PBEsol + defect scattering theory run on Ru₂Si (space group Pnma), vacancy-C pair (V_Ru–Cᵢ), vacancy on the 4c Ru site whose nearest neighbor is Si at 2.44 Å, in another hole beside the vacant site (remark: not checked against measurements; less reliable, as a host atom has left its site) finished: isotropic average of the dilute-limit defect resistivity per at.% = 67.1 μΩ cm per at.%